We ran r²SCAN on a threefold-coordinated Ge defect (bonded to three Ge) to which F is added, near the interface of Al2O3 on (001)-oriented Ge (0.5 Å inside the Ge from interface 2, where its bottom (001) surface meets Al2O3) (remark: one site in one model; the site was built around H, so may be tight; a lower structure may be missing; the defect moves or rebonds away from this site; not checked against measurements) and found that its binding energy (positive if bound) relative to interstitial F 7.1 Å into the Ge (Fermi level at the VBM of Ge) is 1.75 eV, its binding energy (positive if bound) relative to interstitial F 7.1 Å into the Ge (Fermi level at mid-gap of Ge) is 1.49 eV and its binding energy (positive if bound) relative to interstitial F 7.1 Å into the Ge (Fermi level at the CBM of Ge) is 1.23 eV.
When the gas-phase dissociative ionization e⁻ + Mo(O)Et → MoEt⁺ (rearranged) + O + 2 e⁻ is calculated with PBE0-D3(BJ)//ωB97X-D3(BJ) (remark: not checked against measurements), the thermochemical threshold energy at 0 K is 12.51 eV.
When the complex formed by As on the Si site and a Si-site vacancy (As_Si–V_Si) in α-quartz SiO2 (charge state -3) is calculated with r²SCAN, the Bader charge of O (mean over 2 atoms 4.6 Å from the defect's centre) is -1.58 e, the Bader charge of O (one atom 5.0 Å from the defect's centre) is -1.37 e, the Bader charge of O (one atom 5.2 Å from the defect's centre) is -1.38 e, the Bader charge of O (one atom 5.5 Å from the defect's centre) is -1.40 e, the Bader charge of O (one atom 5.9 Å from the defect's centre) is -1.60 e and the Bader charge of Si (one atom 5.9 Å from the defect's centre) is 3.18 e.
When an O atom (bonded to 1 In, 1 Ga and 1 Zn; 3.72 Å from the defect) at interstitial H (charge -1; as H on metal; nearest metals Zn at 1.7 Å, Zn at 1.8 Å, Ga at 3.3 Å, In at 3.5 Å and In at 3.6 Å) in InGaZnO4 (amorphous, low density, 5.24 g/cm³) is calculated with LAK on r2SCAN geometries (remark: such values missed their lab check; a learned potential made the glass; usually not the lowest form at this charge; includes a lasting rearrangement of the glass), the quadrupole coupling C_Q of ¹⁷O is 4.04 MHz.
When Fe on the Ga site (Fe_Ga) in zinc-blende GaP (F-43m, cubic) is calculated with HSE (remark: a charge may not be stable; this method missed its lab check), the lowest stable charge is -2 e.
We ran LAK on r2SCAN geometries on an In atom (bonded to 6 O at 2.06 to 2.41 Å) in amorphous In-Ga-Zn oxide (In:Ga:Zn = 3:1:2) (defect-free, quenched sample 1) (remark: such values missed their lab check, which had only other elements; a learned potential made the glass) and found that its quadrupole coupling C_Q of ¹¹⁵In is 260 MHz.
When the reaction Cl* + H* → HCl(g) (recombinative desorption) at neighbouring atoms of two dimers in one row (Si-Cl and Si-H) on otherwise H-covered Si(001)-(2×1) with an in-plane strain of +1.5% (cell cross-section 2.44 nm² parallel to the surface) is calculated with RPBE//r2SCAN+rVV10 (remark: not checked against measurements), the reaction energy (to the separated products) is 2.73 eV, the reaction energy (to the adsorbed products, before desorption) is 2.83 eV and the desorption energy of the gaseous product is -0.10 eV.
When the reaction [C6H5N]H* + Hf(MeCp)2Me(OMe) → [C6H5N]Hf(MeCp)2(OMe)* + CH4 (Hf(MeCp)2Me(OMe) = methoxo(methyl)bis(methylcyclopentadienyl)hafnium) at a full inhibitor layer of aniline (bound by aniline → C6H6N* + ½ H2; 2.0 per nm²) on clean (110) facet of W (1.48 nm² supercell, gas pressure 10 Pa) is calculated with transition-state theory on rev-vdW-DF2//r2SCAN+rVV10 (remark: not checked against measurements; a spectator ligand has slipped on or left its metal; with estimated vibrations), the log10 of the rate constant of the reaction from the adsorbed state in s⁻¹ (250 °C) is -0.2.
We ran r2SCAN molecular dynamics on one impact of a neutral 15 eV Ar atom on restructured a-Si3N4 with NH2 and NH (incident along the normal, aimed at a point 0.1 Å from the middle of the widest gap between the top atoms, on a line that passes 1.87 Å from H 2.1 Å below the top and 0.54 Å from N 3.1 Å below the top, slab at 0 K, depths below the host's highest atom, negative above it) (remark: the total energy wasn't well conserved; one trajectory, not a mean; a learned potential made the glass) and found that its gain in potential energy (at 378.2 fs) is 2.49 eV.
When the aqueous conversion of [Zn(C4H5NO4)(H2O)3] (octahedral, singlet, ligand bound by 1 amine N and 2 carboxyl O) to [Zn(C4H5NO4)(H2O)2] (trigonal bipyramidal, singlet, ligand bound by 1 amine N and 2 carboxyl O) (balanced by liquid water; ligand, in any protonation state: iminodiacetate) is calculated with LC-ωPBE-D3(BJ)/SMD//B3LYP-D4 with no outer waters (remark: not checked against measurements), the standard Gibbs energy change at 25 °C is -7.5 kJ/mol.
When gas-phase AlS homolysis to Al and S is calculated with PBE0-D3(BJ)//ωB97X-D3(BJ) (remark: not checked against measurements), the bond dissociation energy at 0 K is 4.19 eV.
We ran r2SCAN+rVV10 on wurtzite-structure GaN with 33.3% of its cation sites occupied by Sc (film orientation (0001), -3% biaxial strain, Ga32Sc16N48 simulation cell, one quasi-random structure) (remark: not checked against measurements) and found that its electromechanical coupling kt² is 2.0 %.
We ran r2SCAN-D4//ωB97X-D3(BJ) on the gas-phase ion-pair formation e⁻ + SiHClBr → SiHCl⁺ + Br⁻ + e⁻ (remark: not checked against measurements) and found that its thermochemical threshold energy at 0 K is 8.59 eV.
We ran r2SCAN+rVV10 on HfO2 (polar orthorhombic Pca2₁) doped with Mn on 6.25% of the cation sublattice and charge-balanced by vacancies on 3.12% of O sites (σ = 0, Hf30Mn2O62 SQS (one configuration), homogeneous P reversal through Pbcm, O anions traversing the metal planes) (remark: this method missed its lab check; real films switch at far lower fields) and found that its intrinsic coercive field from the path's steepest slope (forward) is 17.7 MV/cm and its intrinsic coercive field from the path's steepest slope (backward) is 17.7 MV/cm.
We ran r2SCAN + transition-state theory with r2SCAN vibrations on the Ni vacancy on Ni/Si-terminated δ-Ni2Si(101) (unreconstructed surface, lowest-energy termination) (remark: this method missed its lab check on pure metals' adatoms) and found that its log10 of the defect's own diffusion coefficient in cm²/s at 300 °C (across [010]) is -14.6, its log10 of the surface mass-transport diffusivity δD in cm³/s at 100 °C (across [010], stoichiometric crystal) is -35.7, its log10 of the surface mass-transport diffusivity δD in cm³/s at 300 °C (across [010], stoichiometric crystal) is -26.1 and its log10 of the surface mass-transport diffusivity δD in cm³/s at 400 °C (across [010], stoichiometric crystal) is -23.4.
When the 2×1-reconstructed Si0.5Ge0.5(100) surface, one H on each dimer atom, after it has adsorbed 2.4 HCl per nm² (simulation cell with a 1.23 nm² cross-section parallel to the surface) is calculated with r2SCAN+rVV10 (remark: a rebuilt layer, which a real surface needn't reach; one random arrangement of the alloy; this method missed its lab check on level shifts), the shift of the vacuum level from the unmodified surface (against the potential deep in the slab) is 0.31 eV.
When the gas-phase reaction CF2CCHC(CF2)OH → CF2CCCCF2 + H2O is calculated with transition-state theory on ωB97M(2)//PBE0-D3(BJ) with Lindemann falloff (remark: the same calculation in ωB97M-V missed its lab check on main-group rates), the log10 of the rate constant in s⁻¹ (300 °C, in 100 Pa of N2) is -17.6.
When Al-terminated θ-CuAl2(001) with one adsorbed O atom per cell (144 Å² surface cell) is calculated with LAK + Boltzmann transport (remark: the same calculation in r2SCAN missed its lab check on pure metals), the diffuseness 1 - p of electron scattering (share of drift momentum lost, 0 if specular) is 0.319, the added resistivity times thickness per surface of a thick film is 6.46 μΩ cm nm, the diffuse-scattering cross-section per defect is 20.1 Å² and the rise in resistivity times thickness over the clean surface's, scaled to one defect per nm² is 4.07 μΩ cm nm.
We ran r²SCAN on a Zn atom (bonded to 3 O; to 4 O without the defect; 2.49 Å from the defect) at an O vacancy (charge 0; the missing O was bonded to 4 Zn; nearest metals Zn at 1.4 Å, Zn at 1.7 Å, Zn at 2.1 Å, Zn at 2.5 Å and Zn at 3.6 Å) in amorphous In-Zn-O with In:Zn = 1:5 (remark: such values missed their lab check; a learned potential made the glass) and found that its quadrupole coupling C_Q of ⁶⁷Zn is 46.6 MHz and its field-gradient asymmetry η is 0.09.
We ran optB88-vdW//rev-vdW-DF2 on the (10-11) face of TaSi2 (P6422, hexagonal) (outer planes as cut: Si/TaSi/Ta/TaSi at depths of 0.0/0.5/1.1/1.7 Å) (remark: not checked against measurements) and found that its surface energy (at mid-range chemical potentials) is 2.11 J/m2.
When Er on the Ga site (Er_Ga) in cubic GaAs (growth conditions chosen to minimise the dopant's formation energy, chemical potentials of -3.52 eV (Er) and -0.9 eV (Ga) referenced to the elements) is calculated with r2SCAN with HSE06 band edges (remark: the defect may not keep this charge in a larger cell; the guest's 4f shell is frozen; not checked against measurements), the formation energy with Fermi level at valence band top (charge +1) is 2.38 eV.
We ran PBE0-D3(BJ)/SMD//B3LYP-D4 on the aqueous cleavage of the Si-O bond of Si(OH)-O at a corner of the prism Si6O9, on the edge between its two triangles, whose other corners bear H (a cluster model of SiO2) by HF with H3O⁺ (3 further explicit waters, etchant at 1 mol/L, its parts already together, associative path) (remark: this method missed its lab check) and found that its Gibbs energy barrier at 25 °C (largest rise from the reactants or any minimum reached first) is 71.4 kJ/mol and its log10 of the Eyring rate per bond in s⁻¹ (25 °C, 1 mol/L of preassociated etchant) is 0.3.
When a Si interstitial (Si_i) in zinc-blende AlAs (F-43m, cubic) (charge state +2) is calculated with HSE, the on-site force constant of Si (in any direction) is 4.7 eV/Å².
We ran ωB97M(2)//PBE0-D3(BJ) on the gas-phase reaction [Hf(OMe)4]2 → 2 Hf(OMe)4 (remark: not checked against measurements) and found that its dissociation enthalpy at 298 K is 154.3 kJ/mol.